Relaxed structures from a DFT study of the reaction O-H* + Co(MeCp)2 → O-Co(MeCp)* + MeCpH (first ligand exchange) on α-cristobalite SiO2(101) with 4.9 single silanols per nm²

They can include metastable forms and reference structures, such as a clean host or a free molecule. Learned potentials proposed many of the starting structures, and made any amorphous part.

A slab (C6CoH22O64Si32, net moment 1 μB), relaxed in r2SCAN+rVV10 with the first 40 atoms held:
125
Lattice="12.8567 0 0 -2.0524 12.6918 0 0 0 27.5" pbc="T T F"
H 7.08 2.814 6
H 3.353 5.987 6
H -0.375 9.16 6
H 8.755 12.333 6
H 1.73 0.184 6.474
H 10.859 3.357 6.474
H 7.132 6.53 6.474
H 3.405 9.703 6.474
O 5.86 1.102 7.332
O 2.133 4.275 7.332
O 11.262 7.448 7.332
O 7.535 10.621 7.332
Si 6.589 2.542 7.355
Si 2.862 5.715 7.355
Si -0.866 8.888 7.355
Si 8.264 12.061 7.355
Si 2.254 0.295 7.843
O 9.267 0.518 7.773
Si 11.383 3.467 7.843
O 5.539 3.691 7.773
Si 7.656 6.64 7.843
O 1.812 6.864 7.773
Si 3.929 9.813 7.843
O 10.941 10.037 7.773
O 0 2.816 7.898
O 9.129 5.989 7.898
O 5.402 9.162 7.898
O 1.675 12.335 7.898
Si 5.232 0.017 8.345
O 2.383 1.84 8.29
Si 1.505 3.19 8.345
O 11.512 5.013 8.29
Si 10.634 6.363 8.345
O 7.785 8.186 8.29
Si 6.907 9.536 8.345
O 4.058 11.358 8.29
O 7.806 2.577 8.414
O 4.078 5.75 8.414
O 0.351 8.923 8.414
O 9.481 12.096 8.414
Si 9.103 1.718 8.856
O 10.406 2.673 8.865
Si 5.377 4.892 8.858
O 6.681 5.846 8.864
Si 1.65 8.069 8.858
O 2.958 9.016 8.862
Si 10.781 11.237 8.854
O -0.778 12.198 8.862
O 5.262 0.684 9.805
O 1.516 3.817 9.833
O 10.638 6.992 9.83
O 6.943 10.177 9.82
O 8.904 1.145 10.36
O 5.18 4.348 10.369
O 1.453 7.537 10.372
O 10.594 10.661 10.352
Si 4.535 0.42 11.216
O 5.475 8.501 11.222
Si 6.25 9.925 11.243
O 1.716 11.694 11.152
O -0.013 2.208 11.252
Si 0.826 3.596 11.27
O 9.167 5.343 11.263
Si 9.956 6.761 11.269
O 3.526 1.641 11.52
O 5.208 11.126 11.537
O -0.151 4.842 11.59
O 8.943 7.977 11.595
Si 9.341 1.346 11.908
Si 5.605 4.542 11.921
Si 1.895 7.783 11.916
Si 11.065 10.89 11.889
O 10.813 0.759 12.19
O 7.083 3.958 12.192
O 3.365 7.162 12.175
O -0.32 10.313 12.163
O -1.716 12.466 12.24
O 5.715 0.469 12.334
O 9.426 2.91 12.297
O 5.7 6.104 12.334
O 2.025 9.336 12.315
Si 12.365 1.146 12.388
O 1.968 3.571 12.418
Si 8.636 4.313 12.407
O 11.11 6.787 12.403
Si 4.915 7.511 12.387
O 7.393 9.971 12.387
Si 1.229 10.756 12.416
Si 3.299 2.698 12.728
Si -0.403 5.951 12.746
Si 8.724 9.111 12.736
Si 4.944 12.254 12.661
O 8.285 0.52 12.836
O 4.55 3.724 12.837
O 0.84 6.977 12.848
O 9.994 10.103 12.825
O 1.533 11.571 13.742
O 5.166 8.276 13.819
O -0.235 1.811 13.856
O 8.892 4.998 13.865
O 4.533 11.419 14.038
H 3.243 0.924 14.084
O 3.005 1.87 14.099
H 6.08 8.238 14.14
H 4.823 10.491 14.06
H 0.679 1.758 14.168
H 9.807 4.972 14.177
O -0.741 5.208 14.158
O 8.362 8.394 14.156
H -0.355 4.339 14.306
H 8.735 7.521 14.32
Co 2.789 11.507 15.145
H 5.88 10.964 16.402
H 5.15 9.355 16.568
H 0.473 11.041 16.577
H 3.631 0.806 16.713
C 1.522 11.252 16.72
H 2.446 9.21 16.805
C 2.563 10.283 16.833
C 2.109 12.561 16.788
H 6.298 0.49 16.906
C 3.792 10.98 16.892
C 3.505 12.395 16.883
C 5.152 10.374 16.96
H 5.499 10.33 17.996

A slab (C6CoH22O64Si32, net moment 3 μB), relaxed in r2SCAN+rVV10 with the first 40 atoms held:
125
Lattice="12.8567 0 0 -2.0524 12.6918 0 0 0 27.5" pbc="T T F"
H 7.08 2.814 6
H 3.353 5.987 6
H -0.375 9.16 6
H 8.755 12.333 6
H 1.73 0.184 6.474
H 10.859 3.357 6.474
H 7.132 6.53 6.474
H 3.405 9.703 6.474
O 5.86 1.102 7.332
O 2.133 4.275 7.332
O 11.262 7.448 7.332
O 7.535 10.621 7.332
Si 6.589 2.542 7.355
Si 2.862 5.715 7.355
Si -0.866 8.888 7.355
Si 8.264 12.061 7.355
Si 2.254 0.294 7.843
O 9.266 0.518 7.774
Si 11.383 3.467 7.843
O 5.539 3.691 7.774
Si 7.656 6.64 7.843
O 1.812 6.864 7.774
Si 3.929 9.813 7.843
O 10.942 10.037 7.774
O 0 2.816 7.898
O 9.129 5.989 7.898
O 5.402 9.162 7.898
O 1.675 12.335 7.898
Si 5.232 0.017 8.345
O 2.383 1.84 8.29
Si 1.505 3.19 8.345
O 11.512 5.013 8.29
Si 10.634 6.363 8.345
O 7.785 8.186 8.29
Si 6.907 9.536 8.345
O 4.058 11.358 8.29
O 7.806 2.577 8.414
O 4.078 5.75 8.414
O 0.351 8.923 8.414
O 9.48 12.096 8.414
Si 9.105 1.719 8.854
O 10.407 2.674 8.865
Si 5.377 4.892 8.858
O 6.681 5.846 8.864
Si 1.651 8.069 8.859
O 2.958 9.016 8.862
Si 10.778 11.238 8.853
O -0.777 12.194 8.863
O 5.272 0.668 9.815
O 1.518 3.822 9.829
O 10.644 6.995 9.828
O 6.94 10.171 9.824
O 10.563 10.663 10.346
O 8.914 1.145 10.356
O 5.179 4.339 10.366
O 1.456 7.539 10.375
Si 4.552 0.393 11.229
O 0.02 2.188 11.249
O 9.17 5.342 11.249
O 5.479 8.491 11.229
O 1.728 11.669 11.15
Si 0.837 3.588 11.269
Si 9.962 6.757 11.265
Si 6.255 9.913 11.251
O 3.541 1.613 11.54
O -0.154 4.82 11.598
O 8.948 7.971 11.594
O 5.22 11.116 11.559
Si 9.363 1.354 11.899
Si 5.615 4.527 11.917
Si 1.898 7.771 11.921
Si 11.051 10.875 11.878
O -0.336 10.271 12.102
O 10.832 0.759 12.179
O 7.096 3.944 12.175
O 3.37 7.156 12.177
O -1.703 12.445 12.247
O 9.453 2.917 12.285
O 5.705 6.088 12.331
O 2.014 9.322 12.339
O 5.715 0.419 12.367
Si 12.386 1.133 12.387
O 1.991 3.575 12.403
Si 8.646 4.311 12.394
O 11.115 6.776 12.4
Si 4.923 7.496 12.394
O 7.398 9.956 12.395
Si 1.196 10.731 12.392
Si 3.308 2.688 12.73
Si -0.403 5.935 12.748
Si 8.727 9.095 12.742
Si 4.981 12.247 12.685
O 8.303 0.54 12.826
O 4.569 3.701 12.839
O 0.845 6.955 12.847
O 9.995 10.092 12.83
O 1.43 11.56 13.73
O 5.18 8.244 13.829
O -0.216 1.801 13.853
O 8.893 5 13.852
H 3.182 0.926 14.092
O 2.986 1.88 14.106
O 4.639 11.451 14.099
H 0.698 1.756 14.166
H 9.804 4.964 14.176
O -0.747 5.201 14.163
H 6.086 8.177 14.165
O 8.372 8.371 14.159
H 4.972 10.542 14.161
H -0.357 4.334 14.321
H 8.746 7.497 14.318
Co 2.712 11.522 15.107
H -0.562 11.558 15.793
H 1.639 0.452 16.561
H 4.146 1.246 16.743
C -0.186 12.083 16.675
C 4.331 0.186 16.842
C 1.946 10.614 16.939
C 1.28 11.87 16.85
H 6.554 0.077 16.996
H 1.464 9.647 16.952
C 3.348 10.851 17.03
C 3.55 12.26 16.97
H 4.112 10.099 17.154
H -0.744 11.712 17.539

A slab (C6CoH22O64Si32, net moment 3 μB), relaxed in r2SCAN+rVV10 with the first 40 atoms held:
125
Lattice="12.8567 0 0 -2.0524 12.6918 0 0 0 27.5" pbc="T T F"
H 7.08 2.814 6
H 3.353 5.987 6
H -0.375 9.16 6
H 8.755 12.333 6
H 1.73 0.184 6.474
H 10.859 3.357 6.474
H 7.132 6.53 6.474
H 3.405 9.703 6.474
O 5.86 1.102 7.332
O 2.133 4.275 7.332
O 11.262 7.448 7.332
O 7.535 10.621 7.332
Si 6.589 2.542 7.355
Si 2.862 5.715 7.355
Si -0.866 8.888 7.355
Si 8.264 12.061 7.355
Si 2.254 0.294 7.843
O 9.266 0.518 7.774
Si 11.383 3.467 7.843
O 5.539 3.691 7.774
Si 7.656 6.64 7.843
O 1.812 6.864 7.774
Si 3.929 9.813 7.843
O 10.942 10.037 7.774
O 0 2.816 7.898
O 9.129 5.989 7.898
O 5.402 9.162 7.898
O 1.675 12.335 7.898
Si 5.232 0.017 8.345
O 2.383 1.84 8.29
Si 1.505 3.19 8.345
O 11.512 5.013 8.29
Si 10.634 6.363 8.345
O 7.785 8.186 8.29
Si 6.907 9.536 8.345
O 4.058 11.358 8.29
O 7.806 2.577 8.414
O 4.078 5.75 8.414
O 0.351 8.923 8.414
O 9.48 12.096 8.414
Si 9.105 1.718 8.851
O 10.407 2.674 8.864
Si 5.376 4.892 8.856
O 6.681 5.846 8.865
Si 1.648 8.066 8.851
O 2.954 9.017 8.865
Si 10.782 11.24 8.852
O -0.774 12.196 8.863
O 5.273 0.67 9.814
O 1.543 3.83 9.825
O 10.632 6.985 9.835
O 6.92 10.165 9.831
O 8.913 1.13 10.343
O 1.423 7.504 10.349
O 5.174 4.332 10.36
O 10.612 10.676 10.356
Si 4.614 0.385 11.249
O 0.063 2.168 11.211
O 1.808 11.641 11.202
Si 0.867 3.573 11.261
O 9.197 5.355 11.323
Si 9.993 6.767 11.301
O 5.501 8.488 11.278
Si 6.281 9.911 11.288
O 3.56 1.564 11.583
O -0.138 4.784 11.605
O 8.999 7.988 11.648
O 5.242 11.097 11.643
Si 9.392 1.338 11.875
Si 5.65 4.503 11.899
Si 1.938 7.676 11.874
Si -1.756 10.895 11.885
O 3.408 7.04 12.035
O 10.869 0.731 12.111
O 7.119 3.877 12.116
O -0.282 10.286 12.129
O 9.505 2.904 12.249
O 5.756 6.054 12.338
O 2.08 9.235 12.289
O -1.637 12.464 12.26
O 5.768 0.418 12.374
Si 12.408 1.131 12.353
O 2.02 3.547 12.399
Si 8.657 4.271 12.405
O 11.181 6.773 12.397
Si 4.934 7.441 12.382
O 7.449 9.939 12.401
Si 1.271 10.631 12.357
Si 3.342 2.679 12.736
O 8.355 0.55 12.83
O 4.609 3.68 12.835
Si -0.366 5.9 12.76
O 0.908 6.895 12.845
Si 8.794 9.124 12.795
O 10.056 10.132 12.843
Si 5.028 12.234 12.784
O -0.249 1.837 13.814
O 1.519 11.357 13.805
O 8.78 4.853 13.914
O 5.143 8.061 13.871
H 4.938 8.991 14.02
H 2.44 11.327 14.105
H 3.276 0.981 14.175
H 0.649 1.793 14.17
O 3.047 1.92 14.153
H -0.448 4.233 14.246
H 9.65 5.139 14.215
O -0.682 5.166 14.176
O 4.737 11.544 14.208
O 8.658 8.484 14.273
H 7.863 7.975 14.454
H 5.959 2.645 14.833
H 8.517 2.316 15.548
C 6.31 2.102 15.699
Co 4.754 12.596 15.706
C 7.66 1.923 16.076
H 4.419 1.324 16.588
C 5.498 1.378 16.612
C 7.69 1.088 17.227
C 6.343 0.751 17.579
H 8.575 0.778 17.763
H 2.907 12.168 18.615
C 3.848 12.688 18.79
H 4.593 11.954 19.099
H 5.747 0.681 19.63
